## monoclinic La$_3$Ru$_2$Ge$_3$ (space group #12), cell parameters taken from La$_3$Ru$_2$Sn$_3$
DFT (r2SCAN) results
Debye temperature from elastic wave velocities: 221.6 K

## orthorhombic Nb$_3$InN (space group #63)
DFT (r2SCAN) results
Debye temperature from elastic wave velocities: 320.1 K

## tetragonal MnCu$_2$NiTe$_4$ (space group #111)
PET-OMat-S (machine-learned potential) results
Debye temperature from elastic wave velocities: 159.4 K

## hexagonal BaHSeI (space group #186)
DFT-PBEsol results
Debye temperature from elastic wave velocities: 106.7 K

## trigonal RbKHgSb (space group #164)
PET-OMAD-S (machine-learned potential) results
Debye temperature from elastic wave velocities: 115.1 K

## tetragonal CSi$_4$ (space group #141)
DFT (r2SCAN) results
Debye temperature from elastic wave velocities: 738.8 K

## Pt3NiGe4 (space group Pm)
DFT (r2SCAN) results
Debye temperature from elastic wave velocities: 304.5 K

## orthorhombic Ba$_3$SnO$_4$ (space group #25)
DFT (r2SCAN) results
Debye temperature from elastic wave velocities: 278.0 K

## orthorhombic Y$_3$Cu$_4$Ge$_4$ (space group #71)
DFT-PBEsol results
Debye temperature from elastic wave velocities: 414.9 K

## monoclinic Lu$_4$AlSiNO$_8$ (space group #14)
hybrid DFT (HSE06) results
Debye temperature from elastic wave velocities: 434.0 K

## orthorhombic B$_4$PAsSb$_2$ (space group #25)
PET-MAD-S 1.6 (machine-learned potential) results
Debye temperature from elastic wave velocities: 588.1 K

## monoclinic La$_2$Zr$_2$O$_7$ (space group #12)
DFT-PBEsol results
Debye temperature from elastic wave velocities: 278.7 K

## Zn3CdHg2S6 (space group P1)
hybrid DFT (HSE06) results
Debye temperature from elastic wave velocities: 251.2 K

## rhombohedral RaSnCl$_6$ (space group #148)
DFT (r2SCAN) results
Debye temperature from elastic wave velocities: 186.3 K

## orthorhombic MgSc$_2$Te$_4$ (space group #40)
DFT-PBEsol results
Debye temperature from elastic wave velocities: 108.0 K

## tetragonal CdZnTe$_2$ (space group #123)
DFT-PBEsol results
Debye temperature from elastic wave velocities: 204.3 K

## Na2Se (space group Cmcm), on the lattice of Ag2Se
DFT-PBEsol results
Debye temperature from elastic wave velocities: 212.3 K

## Sr2IrH5 (space group I4mm)
DFT (r2SCAN) results
Debye temperature from elastic wave velocities: 321.7 K

## cubic MnIrCoPb (space group #216)
DFT-PBEsol results
Debye temperature from elastic wave velocities: 252.5 K

## rhombohedral Mo$_2$ZnC (space group #166)
DFT-PBEsol results
Debye temperature from elastic wave velocities: 432.4 K

## RaAgSH (space group P4/nmm)
DFT (r2SCAN) results
Debye temperature from elastic wave velocities: 213.3 K

## In6GaAs7 (space group R3)
DFT (r2SCAN) results
Debye temperature from elastic wave velocities: 259.4 K

## tetragonal Ba$_5$Bi$_2$OTe (space group #123)
DFT-PBEsol results
Debye temperature from elastic wave velocities: 174.8 K

## tetragonal LuNbO$_4$ (space group #141)
DFT-PBEsol results
Debye temperature from elastic wave velocities: 336.9 K

## rhombohedral MnRu$_2$Zn (space group #166)
MACE-MPA-0 (machine-learned potential) results
Debye temperature from elastic wave velocities: 416.7 K

## orthorhombic SrCa$_3$Ir$_2$Ag$_2$N$_2$ (space group #69)
DFT (r2SCAN) results
Debye temperature from elastic wave velocities: 304.7 K

## LiLa2AuO2S2 (space group P-4m2)
DFT-PBEsol results
Debye temperature from elastic wave velocities: 297.9 K

## orthorhombic Ba$_4$AsI$_5$ (space group #71)
DFT-PBEsol results
Debye temperature from elastic wave velocities: 128.1 K

## orthorhombic HfRhPb (space group #62)
DFT (r2SCAN) results
Debye temperature from elastic wave velocities: 207.8 K

## rhombohedral KLiTlP (space group #160)
DFT-PBEsol results
Debye temperature from elastic wave velocities: 188.8 K

## hexagonal LaSH (space group #187)
DFT (r2SCAN) results
Debye temperature from elastic wave velocities: 401.1 K

## monoclinic Sn$_2$Ge$_7$Si (space group #8)
PET-OMAD-S (machine-learned potential) results
Debye temperature from elastic wave velocities: 280.7 K